Simulation summary

## gaseous RhH(PF3), name: hydrido(trifluorophosphine)rhodium
G0W0@ωB97X-D3(BJ)//ωB97X-D3(BJ) results
remark: not checked against measurements
binding energy of the occupied level numbered 13 from the HOMO, degenerate sets counted once: 37.9 eV
binding energy of the occupied level numbered 14 from the HOMO, degenerate sets counted once: 39.4 eV

## gaseous Si(allyl)F3, name: (allyl)trifluorosilane
G0W0@ωB97X-D3(BJ)//ωB97X-D3(BJ) results
binding energy of the occupied level numbered 13 from the HOMO, degenerate sets counted once: 19.4 eV
binding energy of the occupied level numbered 14 from the HOMO, degenerate sets counted once: 20.0 eV